Calculated properties

Calculations on Rb4Sn in Im-3m with r2SCAN yield a ρ of 2.18 g/cm^3, an energy relative to competing phases of 120 meV per atom, an atomization energy per atom of 1.28 eV/atom and a N(EF) of 0.47 per eV per atom.

With r²SCAN+U, we obtain for Na3FeF5 in C2/c, No. 15 a ρ of 3.36 g/cm^3 and an energy relative to competing phases of 115 meV per atom.

With r2SCAN, we obtain for Cs3Li3As2 in P-3m1, No. 164 a formation enthalpy of -0.52 eV/atom.

Calculations on Mo7O(P2O7)6 in Amm2, No. 38 with r²SCAN+U yield a formation enthalpy of -2.29 eV/atom.

With PBE, we obtain for LaAuSb2 in P4/nmm, No. 129 a ρ of 9.04 g/cm^3, an energy relative to competing phases of 27 meV per atom, an atomization energy per atom of 3.94 eV/atom and a N(EF) of 0.40 per eV per atom.

With an optimally tuned hybrid (PBE-based, with a spin-orbit correction), we obtain for Sr2BiTaO6 in P2_1/c, No. 14 an offset of the lowest direct gap above the band gap, calculated with the optimally tuned hybrid of 0.10 eV.

With PBEsol+DMFT at 1200 K with a fixed double counting, paramagnetic, we obtain for Ca2HfMoO6 in P2_1/c, No. 14 (double counting: fixed, kelvin: 1200) a largest long-time local moment (z component, paramagnetic DMFT) of 1.7 μ_B and a largest equal-time local moment along one axis in DMFT of 2.11 μ_B.

With vdW-DF3-opt2, we obtain for Bi2CuO2Br3 in P-42m, No. 111 a ρ of 7.31 g/cm^3 and an energy relative to competing phases of 17 meV per atom.

With HSE06, we obtain for RbBaLuF6 in P-6, No. 174 a calculated direct band gap of 8.76 eV and a ρ of 6.09 g/cm^3.

Calculations on Y3Cu5Be2Si5 in Imm2, No. 44 with PBE yield a magnetization M of 0.00 Bohr magnetons per atom.

Calculations on Ba3P14 in P1, No. 1 with r²SCAN+rVV10 yield a formation enthalpy of -0.54 eV/atom.

With r²SCAN+rVV10, we obtain for KNa2BiF6 in Pc a formation enthalpy of -2.86 eV/atom.

With r²SCAN+rVV10, we obtain for BiAl4Se5 in P1, No. 1 a cell volume per atom of 26.0 Å³ per atom.

With r2SCAN, we obtain for tetragonal LaVO4 a calculated direct band gap of 3.47 eV.

Calculations on Rb2AgMnF6 in I4/mmm, No. 139 with r²SCAN+U yield a ρ of 4.59 g/cm^3 and an energy relative to competing phases of 9 meV per atom.

With PBE, we obtain for K2LiGaP2 in Ibam a ρ of 2.53 g/cm^3, an energy relative to competing phases of -54 meV per atom and an atomization energy per atom of 2.72 eV/atom.

Calculations on NaInSe2 in I4/mcm, No. 140 (element: Na) with PBEsol, harmonic yield a PBEsol rms displacement of Na along one axis at 298 K of 0.218 angstrom.

With HSE06, we obtain for Cs2NaNbF6 in Fm-3m, No. 225 a calculated bandgap energy of 2.29 eV.

With HSE06, we obtain for BaSnSe2S in Pnma, No. 62 a calculated bandgap energy of 1.11 eV.

With r2SCAN, we obtain for SrBe2N2 in I4/mcm, No. 140 (without spin polarization) a ρ of 3.75 g/cm^3 and an atomization energy per atom of 5.02 eV/atom.

With HSE06, we obtain for Cs2MgGeF6 in Fm-3m, No. 225 a calculated bandgap energy of 6.22 eV.

Calculations on Cs4Au2O in I4/mmm with HSE06 yield a calculated bandgap energy of 1.37 eV.

With r²SCAN+U+rVV10, we obtain for Rb2AgCoCl6 in C2/m, No. 12 a calculated direct band gap of 0.61 eV.

With r2SCAN, we obtain for Zn2AlCr3O8 in R-3m, No. 166 a magnetization M of 0.00 Bohr magnetons per atom.